clean W(110), reaction [C2H6N]* + HfCp(OMe)3 → OMe* + [C2H6N]Hf(C5H5)(OMe)2 (HfCp(OMe)3 = (cyclopentadienyl)trimethoxohafnium) at a full inhibitor layer of bis(dimethylamino)dimethylsilane (bound by SiMe2(NMe2)2 → SiC4H12N* + C2H6N*; 1.3 per nm²), surface cell area 1.48 nm²
functional: r2SCAN+rVV10
remark: not checked against measurements; a structure isn't fully relaxed; from a constrained structure, not a true saddle
transition-state energy relative to the separated reactants: 1.05 eV
activation barrier from the adsorbed state: 1.71 eV

amorphous SiO2 with 4.1 OH per nm², reaction Ru(PhEt)(Et-chd) → Ru(PhEt)* + Et-chd (Ru(PhEt)(Et-chd) = (1-ethyl-1,4-cyclohexadiene)(ethylbenzene)ruthenium) at a full inhibitor layer of (dimethylamino)trimethylsilane (bound by SiMe3(NMe2) + H* → SiC3H9* + C2H7N; 2.8 per nm²), 1.45 nm² cell
functional: rev-vdW-DF2//r2SCAN+rVV10
remark: not checked against measurements; a higher saddle may lie on the way; from a constrained structure, not a true saddle; one patch of a glass that a learned potential made; the constraint may raise the top; the slab has a lower form; the top is only rough
transition-state energy relative to the separated reactants: 3.78 eV
E_TS(inhibited) − E_TS(uninhibited), each at its best site: 3.37 eV

amorphous HfO2 with 6.7 OH per nm², reaction Ru(tmm)(CO)3 → Ru(tmm)(CO)2* + CO (Ru(tmm)(CO)3 = tricarbonyl(trimethylenemethane)ruthenium) at a full inhibitor layer of acetic acid (bound by AcOH + OH* → C2H3O2* + H2O; 6.7 per nm²), less one molecule per cell,, 1.19 nm² cell
functional: r2SCAN+rVV10
remark: not checked against measurements; a surface atom is drawn up, over an unknown barrier; from a constrained structure, not a true saddle; one patch of a glass that a learned potential made
transition-state energy relative to the separated reactants: 4.29 eV
activation barrier from the adsorbed state: 4.81 eV
E_TS(inhibited) − E_TS(uninhibited), each at its best site: 3.58 eV

bare Ru(0001), reaction Ru(PhEt)(Et-chd) → Ru(PhEt)* + Et-chd* (Ru(PhEt)(Et-chd) = (1-ethyl-1,4-cyclohexadiene)(ethylbenzene)ruthenium) at a full inhibitor layer of acetic acid (bound by AcOH → C2H3O2* + ½ H2; 7.6 per nm²), less one molecule per cell,, 1.57 nm² cell
functional: r2SCAN+rVV10
remark: not checked against measurements; a surface atom is drawn up, over an unknown barrier; from a constrained structure, not a true saddle
transition-state energy relative to the separated reactants: 7.09 eV
activation barrier from the adsorbed state: 7.68 eV
E_TS(inhibited) − E_TS(uninhibited), each at its best site: 9.20 eV

amorphous Si3N4 with 4.3 NH2 and 4.3 NH per nm², reaction RuCpEt(CO)2 → Ru(C5H5)Et(CO)* + CO (RuCpEt(CO)2 = dicarbonyl(cyclopentadienyl)(ethyl)ruthenium) at a full inhibitor layer of acetylacetone (enol) (bound by Hacac + NH2* → C5H7O2* + NH3; 3.4 per nm²), 1.16 nm² cell
functional: rev-vdW-DF2//r2SCAN+rVV10
remark: not checked against measurements; a structure isn't fully relaxed; from a constrained structure, not a true saddle; its edge-sharing tetrahedra may be unusually reactive; one patch of a glass that a learned potential made; the slab has a lower form
transition-state energy relative to the separated reactants: 7.13 eV
activation barrier from the adsorbed state: 7.72 eV
E_TS(inhibited) − E_TS(uninhibited), each at its best site: 5.68 eV

a-Al2O3 slab with 7.2 surface OH per nm², reaction O-H* + HfCp2Me2 → O-Hf(C5H5)Me2* + CpH (HfCp2Me2 = bis(cyclopentadienyl)dimethylhafnium), surface cell area 1.11 nm²
functional: HSE06-D3(BJ)//r2SCAN+rVV10
remark: r2SCAN+rVV10 missed its lab check on barriers; a lower path may exist; one patch of a glass that a learned potential made; the slab has a lower form
transition-state energy relative to the separated reactants: -0.27 eV

clean Cu(111), reaction SiH3(NiPr2) → C6H16NSi* + H* (by C-H scission; SiH3(NiPr2) = (diisopropylamino)silane) at a full inhibitor layer of butanethiol (bound by BuSH → C4H9S* + ½ H2; 6.1 per nm²), surface cell area 1.48 nm²
functional: optB88-vdW//r2SCAN+rVV10
remark: not checked against measurements; a surface atom is drawn up, over an unknown barrier; from a constrained structure, not a true saddle
transition-state energy relative to the separated reactants: 4.16 eV
activation barrier from the adsorbed state: 4.71 eV
E_TS(inhibited) − E_TS(uninhibited), each at its best site: 3.74 eV